Calculated properties

## monoclinic VSn2S2Se4 [Cm, #8], atomically thin sheet, 2L
rVV10 results
cleavage energy Ecl: 0.39 J m⁻²

## hexagonal calcium zinc silicide CaZnSi [P6_3/mmc, #194]
LDA results
D(E) averaged from about 0.4 eV below to about 0.4 eV above EF: 0.289 states/eV per atom

## TiAg2Al intermetallic, slab model of the (110) surface, ca. 8 Å thick, outermost titanium exchanged for niobium
HSE06 results
D(E) averaged from about 0.2 eV below to about 0.2 eV above EF: 0.590 states/eV per atom

## tetragonal lanthanum cobalt nickel phosphide LaCoNiP2 [I-4m2, #119]
BEEF-vdW results
remark: doubtful: it includes the strain energy of another functional's geometry
formation enthalpy: -0.94 eV per atom

## tetragonal CrIr2Zn intermetallic [P4/mmm, #123], neutral zinc-on-chromium antisite defect (Zn_Cr), relative to the pure elements, supercell of 32 atoms
HSE06 results
remark: doubtful: it includes the strain energy of another functional's geometry
formation energy: -0.32 eV

## MnFe2Si [Fm-3m], Lu substituting for Mn, 1 in 8
GGA-PBEsol results
ΔE_sub: 0.52 eV

## orthorhombic Mn6Co5Pt intermetallic [Immm, #71], neutral manganese vacancy defect (Vac_Mn) (next to 7 Co, 6 Mn and 1 Pt), relative to the pure elements, supercell of 24 atoms
PET-OMat-S (machine-learned potential) results
formation energy: 2.49 eV

## trigonal Ga3AlPSb3(11-20) slab [P3m1, #156], thickness t = 10.5 Å
HSE06 results
calculated Eg^dir: 1.558 eV

## Hf3TiP4 [P3m1], (11-20) surface, 9.0 Å film
rev-vdW-DF2 results
remark: doubtful: it includes the strain energy of another functional's geometry
specific surface energy: 2.03 J m⁻²

## hexagonal Ca2MgZn3 intermetallic [P6_3/mmc, #194], neutral calcium vacancy defect (Vac_Ca), relative to the pure elements, supercell of 36 atoms
SOGGA11 results
remark: doubtful: it includes the strain energy of another functional's geometry
formation energy: 0.52 eV

## AuCoF6, sheet
BEEF-vdW results
VBM depth below vacuum: 8.56 eV

## rhombohedral Mo2PtAl9 intermetallic [R3, #146], neutral molybdenum vacancy defect (Vac_Mo) (next to 12 Al), relative to the pure elements, supercell of 48 atoms
PET-OMAD-S (machine-learned potential) results
formation energy: 3.26 eV